Crystal  Theory  Remark  Result
Pnnm RuAs2(010) on F-43m GaAs(110)  r2SCAN+rVV10 with HSE06 band edges  -  band offset VBM(RuAs2) − VBM(GaAs) -0.768 eV; band offset CBM(RuAs2) − CBM(GaAs) -1.08 eV
orthorhombic BaI2(001) on hexagonal GaS(0001)  r2SCAN+rVV10 with HSE06 band edges  -  band offset VBM(BaI2) − VBM(GaS) 0.385 eV; band offset CBM(BaI2) − CBM(GaS) 2.00 eV
P21/c La2Si2O7(011) on Pna21 ZnSiN2(010)  r2SCAN+rVV10 with HSE06 band edges  -  band offset VBM(La2Si2O7) − VBM(ZnSiN2) -0.588 eV; band offset CBM(La2Si2O7) − CBM(ZnSiN2) 1.48 eV
cubic CaO(100) on cubic YN(100)  r2SCAN+rVV10 with HSE06 band edges  -  band offset VBM(CaO) − VBM(YN) -2.53 eV; band offset CBM(CaO) − CBM(YN) 1.72 eV
F-43m YNiBi(100) on I-42m Cu2CdSiTe4(001)  r2SCAN+rVV10 with HSE06 band edges  -  band offset VBM(YNiBi) − VBM(Cu2CdSiTe4) 0.993 eV; band offset CBM(YNiBi) − CBM(Cu2CdSiTe4) 0.0726 eV
rock-salt KF(100) on cubic CsF(100)  r2SCAN+rVV10 with HSE06 band edges  -  band offset VBM(KF) − VBM(CsF) -0.429 eV; band offset CBM(KF) − CBM(CsF) 0.626 eV
cubic RbCl(100) on rhombohedral GaF3(10-14)  r2SCAN+rVV10 with HSE06 band edges  -  band offset VBM(RbCl) − VBM(GaF3) 2.73 eV; band offset CBM(RbCl) − CBM(GaF3) 1.26 eV
trigonal SrMg2Bi2(10-11) on trigonal CaMg2Sb2(10-11)  r2SCAN+rVV10 with HSE06 band edges  -  band offset VBM(SrMg2Bi2) − VBM(CaMg2Sb2) 0.548 eV; band offset CBM(SrMg2Bi2) − CBM(CaMg2Sb2) -0.0622 eV
orthorhombic ZnGeN2(010) on orthorhombic CaTiO3(010)  r2SCAN+rVV10 with HSE06 band edges  -  band offset VBM(ZnGeN2) − VBM(CaTiO3) 1.07 eV; band offset CBM(ZnGeN2) − CBM(CaTiO3) 0.406 eV
Cmcm Al2TiO5(010) on P63/mmc MoTe2(0001)  r2SCAN+rVV10 with HSE06 band edges  -  band offset VBM(Al2TiO5) − VBM(MoTe2) -3.85 eV; band offset CBM(Al2TiO5) − CBM(MoTe2) -0.333 eV
M'-GdTaO4(001) on perovskite YScO3(100)  r2SCAN+rVV10 with HSE06 band edges  4f levels left out  band offset VBM(GdTaO4) − VBM(YScO3) -0.772 eV; band offset CBM(GdTaO4) − CBM(YScO3) -1.47 eV
monoclinic TiS3(001) on tetragonal MgF2(100)  r2SCAN+rVV10 with HSE06 band edges  -  band offset VBM(TiS3) − VBM(MgF2) 5.86 eV; band offset CBM(TiS3) − CBM(MgF2) -2.69 eV
P4/nmm SnO(001) on I4/mmm Ba2ZnN2(001)  r2SCAN+rVV10 with HSE06 band edges  -  band offset VBM(SnO) − VBM(Ba2ZnN2) 0.0236 eV; band offset CBM(SnO) − CBM(Ba2ZnN2) -0.918 eV
tetragonal HgCdTe2(001) [zincblende (100)] on TiO2(100) (P4_2/mnm)  r2SCAN+rVV10 with HSE06 band edges  -  band offset VBM(HgCdTe2) − VBM(TiO2) 2.80 eV; band offset CBM(HgCdTe2) − CBM(TiO2) -0.146 eV
F-43m ZnS(110) on F-43m InAs(110)  r2SCAN+rVV10 with HSE06 band edges  -  band offset VBM(ZnS) − VBM(InAs) -1.43 eV; band offset CBM(ZnS) − CBM(InAs) 1.69 eV
Fd-3m Co3O4(110) on Pbam Bi2Al4O9(010), fit 2  r2SCAN+rVV10 with HSE06 band edges  -  band offset VBM(Co3O4) − VBM(Bi2Al4O9) 1.64 eV; band offset CBM(Co3O4) − CBM(Bi2Al4O9) 0.980 eV
R-3c Ga2O3(0001) on Fm-3m Rb2Se(111)  r2SCAN+rVV10 with HSE06 band edges  -  band offset VBM(Ga2O3) − VBM(Rb2Se) -1.37 eV; band offset CBM(Ga2O3) − CBM(Rb2Se) 0.631 eV
rhombohedral Bi2Se3(0001) on tetragonal TlInTe2(110)  r2SCAN+rVV10 with HSE06 band edges  -  band offset VBM(Bi2Se3) − VBM(TlInTe2) -1.10 eV; band offset CBM(Bi2Se3) − CBM(TlInTe2) -1.79 eV
orthorhombic GeSe(001) on monoclinic SrNb2O6(010)  r2SCAN+rVV10 with HSE06 band edges  -  band offset VBM(GeSe) − VBM(SrNb2O6) 3.25 eV; band offset CBM(GeSe) − CBM(SrNb2O6) 0.0685 eV
trigonal BaMg2Bi2(0001) on rhombohedral MoS2(0001)  r2SCAN+rVV10 with HSE06 band edges  -  band offset VBM(BaMg2Bi2) − VBM(MoS2) 1.61 eV; band offset CBM(BaMg2Bi2) − CBM(MoS2) 0.766 eV
tetragonal Ba2ZnN2(110) on chalcopyrite AgAlTe2(110)  r2SCAN+rVV10 with HSE06 band edges  -  band offset VBM(Ba2ZnN2) − VBM(AgAlTe2) -0.0560 eV; band offset CBM(Ba2ZnN2) − CBM(AgAlTe2) -0.834 eV
P-3m1 Pr2O2Se(01-11) on I4/mmm Sr2TiO4(001)  r2SCAN+rVV10 with HSE06 band edges  4f levels left out  band offset VBM(Pr2O2Se) − VBM(Sr2TiO4) 1.13 eV; band offset CBM(Pr2O2Se) − CBM(Sr2TiO4) 0.595 eV
TiO2(101) (P4_2/mnm) on tetragonal MgF2(101), fit 3  r2SCAN+rVV10 with HSE06 band edges  -  band offset VBM(TiO2) − VBM(MgF2) 3.29 eV; band offset CBM(TiO2) − CBM(MgF2) -2.96 eV
P63/mmc GaSe(0001) on P-3m1 MgBe2N2(0001)  r2SCAN+rVV10 with HSE06 band edges  -  band offset VBM(GaSe) − VBM(MgBe2N2) -0.272 eV; band offset CBM(GaSe) − CBM(MgBe2N2) -3.91 eV
monoclinic ZrSe3(001) on tetragonal BaAu2O4(112)  r2SCAN+rVV10 with HSE06 band edges  -  band offset VBM(ZrSe3) − VBM(BaAu2O4) 0.371 eV; band offset CBM(ZrSe3) − CBM(BaAu2O4) -1.69 eV
tetragonal Ba4As2O(001) on SiO2(100) (I-42d), fit 2  r2SCAN+rVV10 with HSE06 band edges  -  band offset VBM(Ba4As2O) − VBM(SiO2) 5.58 eV; band offset CBM(Ba4As2O) − CBM(SiO2) -1.11 eV
cubic TiPtGe(110) on cubic CdS(110)  r2SCAN+rVV10 with HSE06 band edges  -  band offset VBM(TiPtGe) − VBM(CdS) 1.77 eV; band offset CBM(TiPtGe) − CBM(CdS) 1.16 eV
tetragonal Ga2AsP(100) [zincblende (110)] on orthorhombic AgCuS(010)  r2SCAN+rVV10 with HSE06 band edges  -  band offset VBM(Ga2AsP) − VBM(AgCuS) -0.129 eV; band offset CBM(Ga2AsP) − CBM(AgCuS) 0.502 eV
cubic LiCl(100) on tetragonal CuGaSe2(103)  r2SCAN+rVV10 with HSE06 band edges  -  band offset VBM(LiCl) − VBM(CuGaSe2) -3.19 eV; band offset CBM(LiCl) − CBM(CuGaSe2) 3.34 eV
F-43m VFeSb(110) on Fm-3m ZrO2(110)  r2SCAN+rVV10 with HSE06 band edges  -  band offset VBM(VFeSb) − VBM(ZrO2) 3.04 eV; band offset CBM(VFeSb) − CBM(ZrO2) -0.515 eV
cubic SrTiO3(110) on cubic GaSb(110), fit 2  r2SCAN+rVV10 with HSE06 band edges  -  band offset VBM(SrTiO3) − VBM(GaSb) -2.64 eV; band offset CBM(SrTiO3) − CBM(GaSb) 0.0769 eV
tetragonal TeO2(100) on rhombohedral RbYS2(11-20)  r2SCAN+rVV10 with HSE06 band edges  -  band offset VBM(TeO2) − VBM(RbYS2) -0.795 eV; band offset CBM(TeO2) − CBM(RbYS2) 0.109 eV